According to hybrid DFT (HSE06), GeSbTe4Y (No. 11) has a computed band gap of 0.90 eV.
At the DFT (r2SCAN) level, Al3Hf2Ti2 (No. 191) shows a formation energy of -0.46 eV/atom.